Simulation summary

Calculations on the neutral Sb vacancy (VSb) (next to 4 Al) in Ga$_2$Al$_3$As$_3$Sb$_2$ (Cm) (pure-element reservoirs, 30-atom supercell) with PBEsol (remark: doubtful) yield a defect formation enthalpy ΔH$_f$ of 2.7 eV.
With PBEsol, we obtain for SnSiO4 (P21) (remark: doubtful) a harmonic mean of the directional hole effective masses of 4.747 mₑ.